DFT results

1. AuC2K(110) slab in P4/mmm, 14.9 Å thin film: BEEF-vdW E_vac − E_CBM 3.11 eV
2. As2Ba2Pt(010) slab in C2/m, 4.3 Å thin film: r2SCAN E_vac − E_CBM 2.03 eV
3. Hf2S2Se4Zr in C2/m, two-dimensional (2D) nanosheet, 2 layers thick: vdW-DF3-opt2 E_vac − E_CBM 5.35 eV
4. NOTa(001) slab in C2/m, 6.4 Å thin film: r2SCAN E_vac − E_CBM 3.91 eV
5. CdMgSe4Zn2(010) slab in Cm, 6.2 Å thin film: r2SCAN E_vac − E_CBM 3.55 eV
6. radium fluoride (RaF2) in Fm-3m, (110)-oriented surface, 9.0 Å thin film: HISS E_vac − E_CBM 0.63 eV
7. Cl2H3Rb5(100) slab in C2/m, 6.2 Å thin film: GAM E_vac − E_CBM 1.42 eV
8. CaBi2O4 in C2/m, (010) surface, 8.8 Å film: SOGGA E_vac − E_CBM 2.68 eV
9. CuS4SrTa(100) slab in P21/m, 11.1 Å thin film: HSE06 E_vac − E_CBM 4.96 eV
10. CuFrO2(100) slab in Cmcm, 8.2 Å thin film: HSE06 E_vac − E_CBM 2.11 eV
11. Pb2SSe2Sn(100) slab in Imm2, 6.3 Å thin film: HSE06 E_vac − E_CBM 4.10 eV
12. BeCd3S2Te2(11-20) slab in R3m, 10.5 Å thin film: r2SCAN+D4 E_vac − E_CBM 3.92 eV
13. RbScTe2 in P63/mmc, (11-20) surface, 6.4 Å film: GAM E_vac − E_CBM 3.07 eV
14. AsGaInN(010) slab in Cm, 7.4 Å thin film: r2SCAN+rVV10 E_vac − E_CBM 4.46 eV
15. ZrS2 in R-3m, sheet, 3 layers: rVV10 E_vac − E_CBM 5.53 eV
16. Cd3HgS2Se2(11-20) slab in R3m, 8.4 Å thin film: LDA E_vac − E_CBM 4.66 eV
17. Cl3RbSr(100) slab in Pnma, 7.9 Å thin film: SOGGA E_vac − E_CBM 2.09 eV
18. GaAl2P3 in P31m, (10-10) surface, 11.6 Å film: r2SCAN E_vac − E_CBM 3.84 eV
19. Bi3Ga2SbTe9 in Cm, two-dimensional (2D) nanosheet, 2 layers thick: rVV10 E_vac − E_CBM 4.97 eV
20. HgSnTe4Tl2(100) slab in I-42m, 12.6 Å thin film: HSE06 E_vac − E_CBM 4.38 eV
21. InKS(001) slab in Cmcm, 9.0 Å thin film: PBEsol E_vac − E_CBM 2.67 eV
22. BiLaO3(010) slab in P21/c, 12.7 Å thin film: TASK (remark: doubtful: the cells may differ in a second way, such as a distortion that only some of them made, so their differences needn't come from the stated change) E_vac − E_CBM 1.08 eV
23. silicon monosulfide (SiS), two-dimensional (2D) nanosheet: HSEsol E_vac − E_CBM 4.61 eV
24. InSbSeTe2 in R-3m, two-dimensional (2D) nanosheet, 1 ML: HSE06+D3 (remark: doubtful) E_vac − E_CBM 4.71 eV
25. CSi2Sn(100) slab in Fmm2, 5.5 Å thin film: HISS E_vac − E_CBM 4.38 eV
26. Ba4Br5Sb(110) slab in C2/m, 4.7 Å thin film: r2SCAN E_vac − E_CBM 2.64 eV
27. Al4As4InSb(11-20) slab in R3m, 8.3 Å thin film: HISS E_vac − E_CBM 3.93 eV
28. MoS3SeW in C2/m, two-dimensional (2D) nanosheet, 1 ML: SCAN+rVV10 (remark: doubtful) E_vac − E_CBM 3.95 eV
29. HfS2Se2Zr in C2/m, two-dimensional (2D) nanosheet, 3 layers thick: SCAN+rVV10 E_vac − E_CBM 5.23 eV
30. AgCl2Cs, (001)-oriented film, film thickness ~11 Å: optB88-vdW E_vac − E_CBM 2.90 eV
31. BaLi2SiTe4(100) slab in I-42m, 11.2 Å thin film: HSE06 E_vac − E_CBM 3.98 eV
32. AsNaRb2(10-10) slab in P63/mmc, 9.3 Å thin film: HSE06 E_vac − E_CBM 2.09 eV